a single Ge adatom supported on a MoSe2 monolayer sheet was studied in r2SCAN+rVV10 (remark: functionals disagree on its spin), where its distance to the nearest Se atom (at the easiest hop's saddle) equals 2.59 Å, its height above the clean surface's outermost atom (at the easiest hop's saddle) equals 2.05 Å, its Bader charge (at the easiest hop's saddle) equals 0.37 e and its magnitude of its Hirshfeld spin moment (at the easiest hop's saddle) equals 0.94 μB.